compound & case & method & remark & energy of the quartet relative to the doublet [kJ/mol] \\
\hline
gaseous RhF5I & - & ωB97M-V//ωB97X-D3(BJ) & spin-contaminated; a ground state's spin is unsure & 0.1 \\
gaseous CoHCl3 & - & PBE0-D3(BJ)//ωB97X-D3(BJ) & spin-contaminated; a species has a lower, rearranged form & 25.3 \\
gaseous Co(MeCp)2 & - & r²SCAN-D4//PBE0-D3(BJ) & a ground state's spin is unsure & 64.1 \\
gaseous Co(EtCp)2 & - & PBE0-D3(BJ) & a ground state's spin is unsure & 21.3 \\
gaseous Zr(NMe2) & - & r²SCAN-D4//PBE0-D3(BJ) & a ground state's spin is unsure & -4.5 \\
gaseous Co(dmae)2 & dmae: 2-dimethylaminoethoxo & ωB97M(2)//PBE0-D3(BJ) & - & 68.8 \\
gaseous ZrF & - & ωB97M-V//PBE0-D3(BJ) & a ground state's spin is unsure & 15.0 \\
gaseous Ni(CH3N(CH3)CH2C(CH3)O)(dmap) & dmap: 1-dimethylamino-2-propoxide & PW6B95-D3(BJ)//ωB97X-D3(BJ) & - & 45.8 \\
gaseous Ir(N(CH3)2)F5 & - & PW6B95-D3(BJ)//ωB97X-D3(BJ) & spin-contaminated; strong spin-orbit coupling is left out & 25.6 \\
gaseous ZrMe & - & r²SCAN-D4//PBE0-D3(BJ) & a ground state's spin is unsure & -14.8 \\
gaseous CoCp2 & - & PBE0-D3(BJ) & a ground state's spin is unsure & 14.5 \\
gaseous Co(iPrCp)2 & - & PBE0-D3(BJ) & a ground state's spin is unsure & 21.6 \\